Calculated properties

Calculations on VW in Cmmm ((001) biaxial strain, ε = -2%) with DFT (PBEsol) yield a longest distance from W to its first shell of neighbours of 2.646 Å and a strain normal to the (001) plane of 2.256 %.
With Stillinger-Weber (force field), we obtain for ordered Hg0.625Zn0.375S0.875Se0.125 in P3m1 ((11-20) biaxial strain, ε = -1%) a volume of 23.1 Å³ per atom.
With DFT (LDA), we obtain for 24R-SiC a calculated band gap of 1.67 eV. As measured, it has a band gap of 2.73 eV (24R, 8 K, exciton energy gap).
Calculations on Hf2TiN3 in C2/m with LAK yield a volume of 11.2 Å³ per atom.
Calculations on RuNiAl2 in P4/mmm (-3% (001) biaxial strain, out-of-plane dimension fixed) with DFT (r2SCAN) yield a calculated band gap of 0.00 eV.
With r2SCAN+rVV10, we obtain for antiperovskite La3InO a bulk modulus of 73 GPa.
Calculations on ordered CdSn0.5Si0.5N2 in Pc (strained +1.5% in shear between [010] and [001]) with DFT (PBE) yield a hole mass (harmonic mean over directions) of 0.429 m_e, an energy relative to the unstrained cell of 0.696 meV/atom and a shear stress of 1.059 GPa.
Calculations on ordered Ba0.5Sr0.5HfO3 in P4/mmm (+2% axial strain in the [110] direction) with PET-OMAD-S+D3(BJ) (machine-learned potential) yield a volume of 13.9 Å³ per atom.
With DFT (LDA), we obtain for Sn3SSe2 in P-3m1 (on the lattice of Pb3SSe2) a lowest optical phonon at the zone centre (negative if imaginary) of -63.61 cm⁻¹.
With DFT (PBEsol), we obtain for Cd5HgSe6 in P3m1 a lowest optical phonon at the zone centre (negative if imaginary) of 18.19 cm⁻¹.
With mBJ, we obtain for GeSiN2O in Cc a calculated smallest direct gap of 5.312 eV.
Calculations on ordered W0.5Mo0.5Se0.5Te1.5 in P-3m1 with rev-vdW-DF2 yield a volume of 24.2 Å³ per atom.
With r2SCAN+rVV10, we obtain for InBN2 in P-6m2 (remark: doubtful: two programs disagree under rev-vdW-DF2) a lattice constant c of 6.202 Å.
Calculations on LuGaO3 in P63/mmc (strained +0.75% in shear between [0001] and [11-20]) with DFT (PBE) yield a hole mass (harmonic mean over directions) of 1.179 m_e, an energy relative to the unstrained cell of 0.228 meV/atom and a shear stress of 0.776 GPa.
Calculations on Cd2STe in P3m1 (+4.5% biaxial strain in the (0001) plane) with r2SCAN+D3(BJ) yield a calculated smallest direct gap of 0.652 eV.
Calculations on Pt2GaBi in Pmmn (-2% biaxial strain in the (001) plane) with DFT (PBE) yield a calculated band gap of 0.00 eV.
Calculations on La2NiVO6 in P4/mmm with PET-OMat-S (machine-learned potential) yield a bulk modulus of 165 GPa.
With PET-OMat-S (machine-learned potential), we obtain for GaAl2N2As in P3m1 a bulk modulus of 114 GPa.
Calculations on ordered InP0.5As0.5 in P3m1 with LAK yield a calculated smallest direct gap of 0.728 eV.
With SevenNet-l3i5 (machine-learned potential), we obtain for NaBiNb2O6 in Fm-3m a volume of 13.3 Å³ per atom.
Calculations on Al2NAs in P3m1 (in the Al2NP lattice) with r2SCAN+SOC yield a density of states within about 0.2 eV of the Fermi level of 0.281 states/eV per atom.
With DFT (PBEsol), we obtain for ErV in P-6m2 a density of 9.657 g/cm³, a mean distance to the nearest neighbour of 2.981 Å, a lattice constant a of 2.984 Å, a lattice constant c of 4.866 Å and a mean distance from the V site to its 12 nearest neighbours of 2.982 Å.
With AM05, we obtain for Ca3BeF8 in Cmmm (remark: doubtful) a lowest optical phonon at the zone centre (negative if imaginary) of -417.7 cm⁻¹.
Calculations on β-Ga2O3 in C2/m (+2.4% biaxial strain in the (001) plane) with MACE-MPA-0+D3(BJ) (machine-learned potential) yield an energy relative to the unstrained cell of 12.11 meV/atom and a mean in-plane stress, positive in tension of 7.356 GPa.